With PBE+D3(BJ), we obtain for W3MoS4Se4 in P-6m2 an energy of formation of -0.77 eV per atom.
Calculations on MgB2CGe in Pmn21 with PBEsol yield an energy of formation of 0.35 eV per atom.
Calculations on SiSb in P-6m2 with PBE yield an energy of formation of 0.63 eV per atom.
With PBEsol, we obtain for TiTaNbIr9 in P4mm (remark: doubtful: it includes the strain energy of another functional's geometry) an energy of formation of -0.67 eV per atom.
With PBE+D3(BJ), we obtain for AgAuCl5Li3 in Imm2, no. 44 an energy of formation of -1.23 eV per atom.
Calculations on CdLaNiSi in Cmmm, no. 65 with PW91 (remark: doubtful: it includes the strain energy of another functional's geometry) yield an energy of formation of -0.50 eV per atom.
Calculations on Ga7As6Sb in I-4m2 with PET-OMAD-S (machine-learned potential) yield an energy of formation of -0.27 eV per atom.
Calculations on ReS3TeW in P3m1, no. 156 with PBE+D3(BJ) yield an energy of formation of -0.53 eV per atom.
With WC, we obtain for Cl5Mg4P in P-62m, no. 189 an energy of formation of -1.50 eV per atom.
With PBE, we obtain for InSbTe3 in Cc an energy of formation of -0.13 eV per atom.
With LAK, we obtain for CoMo2 in Fmmm, no. 69 (remark: doubtful: it includes the strain energy of another functional's geometry) an energy of formation of 0.33 eV per atom.
Calculations on In4La3Li in I4mm, no. 107 with PBE yield an energy of formation of -0.44 eV per atom.